At the HSE06 ΔSCF on r2SCAN geometries level, an O atom (neighbours Ga at 1.92 Å (which has 3 O), Zn at 2.09 Å (4 O), In at 2.22 Å (4 O), In at 2.25 Å (5 O); 2.49 Å from the defect) at an O vacancy holding one H (charge +1; as H on metal; the missing O was bonded to 2 In and 1 Ga; nearest metals Ga at 1.7 Å, In at 2.0 Å, In at 2.4 Å, Ga at 3.3 Å and Zn at 3.8 Å) in amorphous InGaZnO4 of low density (4.75 g/cm³) (remark: not checked against measurements; a learned potential made the glass; without the cell's charged background, about 0.2 eV higher per unit of positive charge) shows a core-level O 1s binding-energy shift (relative to its element's mean in the defect-free film) of 0.61 eV.